DFT results

When Hf2MoTi2N5 [Imm2] is calculated with r²SCAN, the DOS within ~0.2 eV of E_F is 0.459 states/eV per atom.
When Fe6CoPt [P4/mmm] is calculated with GGA-PBEsol, the DOS within ~0.2 eV of E_F is 0.636 states/eV per atom, the spin polarization around the Fermi energy is -38.57 %, the G_VRH is 90.18 GPa, the modulus of elasticity (Hill average) is 237.5 GPa, the second-order elastic constant C11 is 356.0 GPa and the second-order elastic constant C12 is 98.57 GPa.
When CoPt2RuSi4 [Pm] (at 1.5 GPa) is calculated with GGA-PBEsol, the DOS within ~0.2 eV of E_F is 0.290 states/eV per atom and the maximum site-projected spin moment is 0.086 Bohr magnetons.
When ordered PbGeSe1.5Te1.5 [Cm] (-1.5% biaxial strain in the (001) plane) is calculated with rVV10, the DOS within ~0.2 eV of E_F is 0.607 states/eV per atom, the strain energy E_s is 1.526 meV atom⁻¹ and the half-trace of the in-plane stress tensor (compression negative) is -0.518 GPa.
We ran DFT-LDA on TiNbCo4 [F-43m] (+3.6% biaxial strain in the (111) plane) and found that its DOS within ~0.2 eV of E_F is 1.672 states/eV per atom and its maximum site-projected spin moment is 0.008 Bohr magnetons.
When LiAlPI [P6_3mc] (+2% biaxial strain in the (0001) plane, other dimensions held) is calculated with PBE+D3 (remark: doubtful), the DOS within ~0.2 eV of E_F is 0.163 states/eV per atom.
We ran PW91 on MoZrS4 [Cmmm] (at 2 GPa) and found that its DOS within ~0.2 eV of E_F is 0.757 states/eV per atom.
We ran vdW-DF2 on RhFe [Cmmm] and found that its DOS within ~0.2 eV of E_F is 1.232 states/eV per atom, its avg. Fermi velocity v_F is 3.803 10⁵ m/s, its spin polarization around the Fermi energy is -23.65 % and its maximum site-projected spin moment is 2.832 Bohr magnetons. As measured, RhFe (CsCl type, Pm-3m) has an ordered moment of 3.17 μB (for Fe, ferromagnetic state above 320 K, near-equiatomic).
When ordered Ga0.5Al0.5Bi [P3m1] is calculated with GGA-PBEsol, the DOS within ~0.2 eV of E_F is 0.045 states/eV per atom.
We ran optB88-vdW on Li2AuSn [F-43m] (at 3 GPa) and found that its DOS within ~0.2 eV of E_F is 0.251 states/eV per atom and its avg. Fermi velocity v_F is 10.61 10⁵ m/s.
When TiSi [Cmmm] is calculated with r²SCAN, the DOS within ~0.2 eV of E_F is 0.511 states/eV per atom.
We ran GGA-PBE on In4PBi3 [Amm2] (-0.5% uniaxial strain along [010]) and found that its DOS within ~0.2 eV of E_F is 0.421 states/eV per atom.
When tetragonal TiH2 (-1.6% biaxial strain in the (001) plane) is calculated with r²SCAN, the DOS within ~0.2 eV of E_F is 0.469 states/eV per atom, the avg. Fermi velocity v_F is 2.130 10⁵ m/s, the strain energy E_s is 2.426 meV atom⁻¹ and the half-trace of the in-plane stress tensor (compression negative) is -2.171 GPa.
When MoGeSi [I4mm] (+1% biaxial strain in the (001) plane) is calculated with GGA-PBEsol (remark: doubtful), the DOS within ~0.2 eV of E_F is 0.124 states/eV per atom.
We ran rev-vdW-DF2 on HgCl [Fm-3m] and found that its DOS within ~0.2 eV of E_F is 0.591 states/eV per atom, its avg. Fermi velocity v_F is 5.833 10⁵ m/s and its total energy with respect to the I4/mmm structure is 299.3 meV atom⁻¹.
We ran PBE+D3(BJ) on Cu2In5 [I4/mmm] (at 4 GPa) and found that its DOS within ~0.2 eV of E_F is 0.413 states/eV per atom.